an O vacancy complexed with NH near the o-HfO2(100)/a-SiO2 heterointerface (orthorhombic HfO2 side, distance to interface 1 = 0.7 Å) was studied in HISS (remark: one site in one model; a metastable level in HSE06; the passivant doesn't stay bonded at the defect; includes a wider rearrangement of the stack; its depth differs with its charge; the same calculation in HSE06 missed its lab check), where its ε(+6/+5) above the valence band of orthorhombic-phase HfO2 equals 2.36 eV and its ε(+5/+4) above the valence band of orthorhombic-phase HfO2 equals 2.05 eV.
interstitial H near the interface of orthorhombic HfO2(100) on amorphous Al2O3 (1.5 Å into the orthorhombic HfO2 from interface 1, bonded to 1 Hf + 1 O at charge +1, bonded to 2 Hf at charge -1) was studied in HISS (remark: one site in one model; a metastable level in HSE06; the H stays a proton, with its electrons on the stack's own atoms; the same calculation in HSE06 missed its lab check), where its ε(+1/0) above the valence band of orthorhombic-phase HfO2 equals 6.25 eV and its ε(0/-1) above the valence band of orthorhombic-phase HfO2 equals 3.08 eV.